Q: What does r2SCAN meta-GGA give for SrPdZnGa2 in I-4m2?
A: The shortest Pd–Ga bond length is 2.55 Å, the shortest Zn–Ga bond length is 2.55 Å and the shortest Sr–Pd bond length is 3.39 Å.

Task: estimate the r2SCAN meta-GGA result for TiTaMnFe in F-43m.
Answer: shortest Ta–Mn bond length 2.59 Å, shortest Ti–Fe bond length 2.59 Å and shortest Ti–Mn bond length 2.59 Å

Q: What does r2SCAN meta-GGA give for Zr4MnN2 in Cmcm?
A: The shortest Zr–N bond length is 2.26 Å and the shortest Zr–Mn bond length is 2.63 Å.

Q: What does r2SCAN meta-GGA give for Sc2CO in C2/c?
A: The shortest Sc–C bond length is 2.25 Å and the shortest Sc–O bond length is 2.29 Å.

Q: What does r2SCAN meta-GGA give for Pd4Cu7Ag in P-1?
A: The shortest Pd–Cu bond length is 2.54 Å, the shortest Cu–Cu distance is 2.58 Å and the shortest Cu–Ag bond length is 2.62 Å.

Q: What does r2SCAN meta-GGA give for Gd2Pt in Pnma?
A: The shortest Gd–Pt bond length is 2.85 Å.

Task: estimate the r2SCAN meta-GGA result for β-Pb3V2O8.
Answer: shortest V–O bond length 1.69 Å and shortest Pb–O bond length 2.35 Å

Task: estimate the r2SCAN meta-GGA result for MgIr4B3 in Pmmm.
Answer: shortest Ir–B bond length 2.11 Å and shortest Mg–Mg distance 2.82 Å

Q: What does r2SCAN meta-GGA give for PuRuB4 in Cmmm?
A: The shortest B–B distance is 1.73 Å, the shortest Ru–B bond length is 2.26 Å and the shortest Pu–B bond length is 2.65 Å.

Q: What does r2SCAN+U give for Rb2U3PuO12 in R-3m?
A: The shortest U–O bond length is 2.01 Å, the shortest Pu–O bond length is 2.22 Å and the shortest Rb–O bond length is 3.11 Å.

Q: What does r2SCAN meta-GGA give for LiNpO2(PO4) in P-1?
A: The shortest P–O bond length is 1.53 Å, the shortest Np–O bond length is 1.77 Å and the shortest Li–O bond length is 2.01 Å.

Q: What does r2SCAN meta-GGA give for Rb2In4O7 in P-31m?
A: The shortest In–O bond length is 2.03 Å and the shortest Rb–O bond length is 3.06 Å.

Q: What does r2SCAN+rVV10 give for RbLiTlCl3 in P2_1/m?
A: The shortest Li–Cl bond length is 2.29 Å, the shortest Tl–Cl bond length is 2.93 Å and the shortest Rb–Cl bond length is 3.21 Å.

Q: What does r2SCAN meta-GGA give for Sc2V4Zn3N3 in C2/c?
A: The shortest V–N bond length is 1.96 Å, the shortest Sc–N bond length is 2.20 Å and the shortest Zn–Zn distance is 2.60 Å.

Q: What does r2SCAN meta-GGA give for InTi3N2 in P6_3/mmc?
A: The shortest Ti–N bond length is 2.06 Å and the shortest In–Ti bond length is 2.98 Å.

Q: What does r2SCAN meta-GGA give for ZrPt5 in Cmmm?
A: The shortest Zr–Pt bond length is 2.78 Å and the shortest Pt–Pt distance is 2.80 Å.

Task: estimate the r2SCAN meta-GGA result for Ca2CuRuO6 in C2.
Answer: shortest Ru–O bond length 1.92 Å, shortest Cu–O bond length 1.97 Å and shortest Ca–O bond length 2.29 Å

Q: What does r2SCAN meta-GGA give for LaRh2GeN in Cmcm?
A: The shortest Rh–N bond length is 2.01 Å, the shortest Rh–Ge bond length is 2.49 Å and the shortest La–N bond length is 2.64 Å.

Q: What does r2SCAN+rVV10 give for Y3Ag3SnSe8 in R-3m?
A: The shortest Sn–Se bond length is 2.74 Å, the shortest Y–Se bond length is 2.83 Å and the shortest Ag–Se bond length is 2.85 Å.

Task: estimate the r2SCAN+rVV10 result for Cs4RbK3Br8 in R-3m.
Answer: shortest K–Br bond length 3.33 Å, shortest Rb–Br bond length 3.39 Å and shortest Cs–Br bond length 3.54 Å

Task: estimate the r2SCAN meta-GGA result for LiEuAs in Pnma.
Answer: shortest Li–As bond length 2.64 Å and shortest Eu–As bond length 3.09 Å

Task: estimate the r2SCAN meta-GGA result for PaCuP2 in I4/mmm.
Answer: shortest Cu–P bond length 2.41 Å, shortest P–P distance 2.73 Å and shortest Pa–P bond length 2.76 Å

Q: What does r2SCAN+rVV10 give for Rb2YUS4 in P2/m?
A: The shortest Y–S bond length is 2.77 Å, the shortest U–S bond length is 2.82 Å and the shortest Rb–S bond length is 3.29 Å.

Q: What does r2SCAN+rVV10 give for Ba2CoIr in R3m?
A: The shortest Co–Ir bond length is 2.44 Å, the shortest Ba–Co bond length is 3.26 Å and the shortest Ba–Ir bond length is 3.26 Å.